TASK run on an O vacancy with 2 N in place of 2 O beside it near the interface of amorphous HfO2 on amorphous SiO2, 1.2 Å into the amorphous HfO2 from interface 1 (remark: one site in one model; a metastable level in HSE06; involves a charge at which two N have bonded as N2 or its anion; the defect moves or rebonds away from this site; includes a wider rearrangement of the stack; the same calculation in HSE06 missed its lab check) finished: defect level (+3/+2) above EV of a-HfO2 = 2.18 eV, defect level (+2/+1) above EV of a-HfO2 = 2.30 eV
DFT-r2SCAN run on Al replacing Hf near the interface of an amorphous HfO2 layer on amorphous Al2O3, a-HfO2 side, 1.1 Å from interface 2, site with 6 O nearest neighbors (remark: one site in one model; the glass itself may hold the carrier; includes a wider rearrangement of the stack; involves a charge at which the stack's own anions bond to each other; not converged with the cell's size; the same calculation in HSE06 missed its lab check) finished: defect level (+1/-1) above EV of a-HfO2 = 0.28 eV